Compound, Symmetry, System, Theory, Result
LiAgSe, F-43m, on the lattice of LiAgS, DFT-PBEsol, mean distance to the closest neighbouring atom 2.554 Å; average Se-site bond length (8 nearest neighbors) 2.554 Å
sodium trisulfide (Na2S3), Cmc2_1, on the lattice of Na2Se3, DFT-PBEsol, mean distance to the closest neighbouring atom 2.462 Å; mean first-shell distance ⟨R⟩ for the S site 2.115 Å
InAlGa2O6, Cm, "+3.6% uniaxial strain along [100], other dimensions held", DFT-r2SCAN, mean distance to the closest neighbouring atom 1.896 Å; minimum first-shell distance around In 2.031 Å; longest In–neighbour distance in the first coordination sphere 2.086 Å
1T-vanadium disulfide, -, on the lattice of TaS2, PBE+D3(BJ), mean distance to the closest neighbouring atom 2.380 Å; average V-site bond length (6 nearest neighbors) 2.380 Å